Relaxed structures from a DFT study of interstitial Ir in Si3N4 (P63/m)

They can include metastable forms, forms that only their symmetry keeps from distorting, and reference structures, such as a clean host or a free molecule. Many lattices were held, and may come from another functional. Learned potentials proposed many of the starting structures, and made any amorphous part.

A supercell with the defect (1 Ir, 96 N and 72 Si atoms, charge +1, net moment 2 μB), relaxed in HSE06:
169
Lattice="0 -13.173 0 11.4082 -6.5865 0 -3.8027 6.5865 11.6245" pbc="T T T"
N 8.629 -15.36 0.721
Si 5.396 -14.689 0.724
Si 10.024 -14.329 0.724
N 5.2 -12.966 0.721
N 1.394 -11.17 0.746
N 8.988 -11.193 0.721
Si 7.397 -10.501 0.724
N -0.005 -8.785 0.72
N 4.825 -8.758 0.727
N 7.61 -8.785 0.72
Si 1.591 -8.111 0.729
Si 6.229 -7.739 0.729
N 1.411 -6.386 0.727
N 8.977 -6.381 0.746
N 5.173 -4.615 0.727
Si 3.588 -3.909 0.729
N 1.038 -2.209 0.746
N 3.803 -2.19 0.72
Si -0.202 -10.496 0.753
Si 9.19 -8.1 0.752
Si 2.419 -1.164 0.753
N 10.39 -17.594 2.187
Si 7.814 -15.847 2.177
N 6.232 -15.139 2.172
N 2.385 -13.374 2.187
N 9.994 -13.38 2.172
Si 5.185 -12.017 2.177
Si 9.816 -11.655 2.177
Si 2.22 -11.645 2.198
N 3.809 -10.975 2.182
N 6.59 -11.001 2.172
Si 4.016 -9.257 2.182
N 2.429 -8.557 2.18
N 10.041 -8.551 2.187
N 6.196 -6.791 2.18
Si 1.383 -5.436 2.182
Si 8.975 -5.428 2.198
Si 6.009 -5.066 2.182
N 0 -4.398 2.182
N 2.783 -4.412 2.18
N 7.6 -4.387 2.182
Si 0.213 -2.686 2.198
N 8.625 -15.349 3.626
Si 5.393 -14.693 3.624
Si 10.028 -14.329 3.624
N 5.21 -12.968 3.626
N 1.376 -11.201 3.643
N 8.98 -11.202 3.626
Si -0.21 -10.499 3.642
Si 7.395 -10.497 3.624
N 0 -8.784 3.628
N 4.824 -8.761 3.633
N 7.607 -8.781 3.628
Si 1.593 -8.108 3.634
Si 9.198 -8.106 3.642
Si 6.226 -7.74 3.634
N 1.409 -6.384 3.633
N 9.012 -6.381 3.643
N 5.176 -4.615 3.633
Si 3.59 -3.912 3.634
N 1.02 -2.178 3.643
N 3.801 -2.195 3.628
Si 2.421 -1.155 3.642
Si 5.185 -12.019 5.076
Si 2.213 -11.653 5.094
N 3.804 -10.978 5.09
N 6.585 -10.995 5.075
Si 4.016 -9.261 5.085
N 2.43 -8.559 5.085
N -1.406 -6.792 5.075
N 6.197 -6.789 5.085
Si 1.38 -5.434 5.085
Si 8.985 -5.43 5.094
Si -1.592 -5.067 5.076
Si 6.013 -5.065 5.085
N -0.002 -4.392 5.09
N 2.781 -4.412 5.085
N 7.605 -4.389 5.09
Si 0.21 -2.676 5.094
Si 7.816 -2.674 5.076
N -1.375 -1.971 5.092
N 6.229 -1.973 5.075
N 2.395 -0.205 5.092
N -1.02 2.176 5.092
N 8.623 -15.339 6.531
N 5.221 -12.972 6.531
N 1.374 -11.208 6.546
N 8.972 -11.208 6.531
Si -0.209 -10.5 6.541
Si 7.392 -10.487 6.52
N 0.006 -8.786 6.536
N 4.822 -8.762 6.538
N 7.606 -8.775 6.536
Si 1.597 -8.107 6.536
Si 9.197 -8.104 6.542
Si -1.37 -7.745 6.52
Si 6.222 -7.737 6.537
N 1.409 -6.382 6.538
N 9.019 -6.38 6.546
N 5.177 -4.616 6.538
Si 3.589 -3.916 6.536
N 1.015 -2.172 6.546
N 3.797 -2.199 6.536
Si 5.386 -1.528 6.52
Si 2.42 -1.156 6.542
Si 5.186 -12.009 7.966
N 3.803 -10.984 7.998
N 6.567 -10.964 7.972
Si 4.018 -9.264 7.989
N 2.433 -8.558 7.992
N -1.371 -6.792 7.972
N 6.194 -6.787 7.992
Si 1.376 -5.434 7.989
Si -1.585 -5.074 7.966
Si 6.014 -5.062 7.989
N -0.005 -4.388 7.998
N 2.781 -4.415 7.992
N 7.611 -4.388 7.998
Si 0.208 -2.672 7.995
Si 7.807 -2.678 7.966
N -1.382 -1.98 7.998
N 6.212 -2.004 7.972
N 2.406 -0.207 7.998
Si -2.418 1.156 7.995
Si 2.21 1.516 7.995
N -1.023 2.187 7.997
Si 7.373 -10.474 9.42
N 0.005 -8.785 9.448
N 4.83 -8.773 9.445
N 7.605 -8.776 9.448
Si 1.599 -8.106 9.441
Si -1.349 -7.735 9.42
Si 6.22 -7.735 9.441
N 1.395 -6.383 9.445
N -2.458 -4.665 9.441
N 5.183 -4.604 9.445
Si 3.588 -3.919 9.441
N 1.015 -2.172 9.448
N 3.797 -2.199 9.448
Si 5.384 -1.551 9.42
Si -2.208 -1.514 9.447
Si 2.415 -1.155 9.447
N -2.389 0.207 9.448
N 5.269 0.204 9.441
N 1.373 1.965 9.448
Si -0.207 2.668 9.447
N -2.811 4.46 9.44
Ir 7.605 -13.173 10.171
N 3.797 -10.975 10.894
N 6.613 -11.046 10.902
Si 4.01 -9.255 10.896
N 2.429 -8.552 10.895
N -1.466 -6.79 10.902
N 6.191 -6.793 10.895
Si 1.388 -5.432 10.895
Si 6.01 -5.073 10.896
Si -1.581 -5.036 10.923
N 0.005 -4.388 10.895
N 2.787 -4.415 10.895
N 7.606 -4.397 10.894
Si 0.214 -2.668 10.902
N -1.38 -1.983 10.898
N 6.26 -1.923 10.902
N 2.407 -0.204 10.898
Si -2.418 1.148 10.902
Si 5.152 1.149 10.923
Si 2.203 1.52 10.902
N -1.027 2.186 10.898
Si -3.571 3.887 10.923

A supercell with the defect (1 Ir, 96 N and 72 Si atoms, charge +1), relaxed in HSE06:
169
Lattice="0 -13.173 0 11.4082 -6.5865 0 -3.8027 6.5865 11.6245" pbc="T T T"
Ir 7.605 -13.173 0.001
N 8.546 -15.108 0.697
Si 10.123 -14.288 0.711
N 8.881 -11.451 0.699
N 1.369 -11.22 0.728
Si -0.202 -10.515 0.728
N 0.018 -8.807 0.731
N 4.836 -8.776 0.723
N 7.608 -8.826 0.719
Si 1.603 -8.102 0.726
Si 9.194 -8.102 0.724
Si 6.235 -7.748 0.728
N 1.412 -6.38 0.726
N 8.992 -6.377 0.726
N 5.184 -4.602 0.718
Si 3.585 -3.918 0.724
N 1.019 -2.171 0.729
N 3.804 -2.206 0.72
Si 2.426 -1.148 0.733
Si 5.36 -14.641 0.777
N 4.96 -12.954 0.775
Si 7.36 -10.531 0.769
N 7.617 -4.341 2.147
N 10.379 -17.567 2.176
Si 7.792 -15.789 2.193
N 6.197 -15.136 2.204
N 2.369 -13.382 2.192
N 10.085 -13.396 2.195
Si 5.119 -12.007 2.215
Si 2.194 -11.659 2.189
Si 9.82 -11.7 2.205
N 3.768 -10.951 2.208
N 6.536 -10.989 2.206
Si 4.01 -9.249 2.184
N 10.016 -8.571 2.172
N 2.433 -8.538 2.178
N 6.219 -6.78 2.169
Si 1.371 -5.432 2.175
Si 8.979 -5.417 2.178
Si 6.023 -5.047 2.169
N -0.025 -4.39 2.157
N 2.775 -4.41 2.177
Si 0.204 -2.673 2.175
N 8.621 -15.32 3.631
Si 10.052 -14.336 3.646
N 1.362 -11.213 3.64
N 8.96 -11.227 3.626
Si -0.212 -10.5 3.638
Si 7.377 -10.5 3.648
N 0.012 -8.791 3.643
N 7.602 -8.785 3.626
N 4.823 -8.749 3.629
Si 1.596 -8.1 3.633
Si 9.191 -8.104 3.631
Si 6.228 -7.734 3.626
N 1.404 -6.377 3.63
N 9.009 -6.374 3.624
N 5.179 -4.612 3.62
Si 3.586 -3.915 3.63
N 1.007 -2.182 3.631
N 3.786 -2.198 3.642
Si 2.405 -1.157 3.64
Si 5.369 -14.689 3.662
N 5.185 -12.966 3.655
Si 5.173 -12.018 5.104
Si 2.208 -11.655 5.09
N 3.798 -10.973 5.094
N 6.578 -11 5.098
Si 4.016 -9.258 5.08
N 2.433 -8.549 5.085
N -1.399 -6.794 5.09
N 6.206 -6.786 5.074
Si 1.375 -5.431 5.081
Si 8.986 -5.428 5.083
Si -1.597 -5.072 5.089
Si 6.016 -5.062 5.072
N -0.008 -4.392 5.077
N 2.784 -4.417 5.085
N 7.607 -4.383 5.07
Si 0.205 -2.677 5.084
Si 7.815 -2.667 5.088
N -1.378 -1.97 5.079
N 6.226 -1.969 5.097
N 2.388 -0.208 5.093
N -1.023 2.182 5.089
N 8.625 -15.342 6.54
N 1.378 -11.203 6.545
N 8.975 -11.211 6.539
Si -0.205 -10.496 6.54
Si 7.392 -10.502 6.545
N 0.008 -8.781 6.547
N 4.83 -8.76 6.527
N 7.61 -8.787 6.531
Si 1.597 -8.101 6.536
Si 9.2 -8.105 6.534
Si -1.375 -7.742 6.543
Si 6.235 -7.742 6.52
N 1.399 -6.379 6.535
N 9.021 -6.379 6.532
N 5.182 -4.618 6.527
Si 3.593 -3.92 6.536
N 1.022 -2.182 6.536
Si 2.422 -1.159 6.542
N 5.202 -12.974 6.55
N 3.801 -2.203 6.554
Si 5.392 -1.525 6.552
Si 5.18 -12.026 7.999
N 3.806 -10.975 7.999
N 6.585 -11.011 7.996
Si 4.031 -9.26 7.977
N 2.449 -8.533 7.998
N -1.404 -6.797 7.995
N 6.223 -6.794 7.97
Si 1.356 -5.423 7.978
Si -1.597 -5.073 7.991
Si 6.04 -5.07 7.962
N -0.012 -4.382 7.982
N 2.787 -4.44 7.993
N 7.622 -4.389 7.982
Si 0.212 -2.673 7.986
Si 7.822 -2.672 7.994
N -1.362 -1.96 7.984
N 6.229 -1.975 8.004
N 2.399 -0.212 8.001
Si -2.404 1.157 7.984
Si 2.217 1.517 7.994
N -1.007 2.182 7.994
Si 7.399 -10.511 9.441
N 4.872 -8.77 9.418
N 7.64 -8.808 9.417
Si 1.588 -8.06 9.42
Si 6.29 -7.752 9.41
Si -1.371 -7.741 9.45
N 1.322 -6.364 9.43
N -2.433 -4.635 9.447
N 5.211 -4.623 9.42
Si 3.616 -3.971 9.431
N 1.029 -2.192 9.449
Si -2.194 -1.514 9.435
Si 2.429 -1.17 9.447
N -2.369 0.209 9.432
Si -0.204 2.673 9.449
N -2.775 4.411 9.447
N 0.025 -8.783 9.468
N 3.791 -2.245 9.478
Si 5.385 -1.54 9.455
N 5.189 0.193 9.456
N 1.392 1.984 9.453
Si 6.049 -5.118 10.848
Si 5.173 -12.012 10.896
N 6.572 -10.984 10.902
N 3.8 -10.933 10.906
Si 4.048 -9.228 10.856
N 2.527 -8.308 10.925
N -1.412 -6.793 10.899
N 6.448 -6.806 10.85
Si 1.285 -5.471 10.914
Si -1.603 -5.072 10.898
N 2.863 -4.652 10.928
N -0.018 -4.366 10.893
N 7.604 -4.381 10.905
Si 0.202 -2.658 10.897
Si 7.823 -2.669 10.9
N -1.37 -1.954 10.896
N 6.224 -1.984 10.907
N 2.416 -0.209 10.899
Si -2.426 1.148 10.891
Si 2.214 1.516 10.9
N -1.02 2.171 10.895
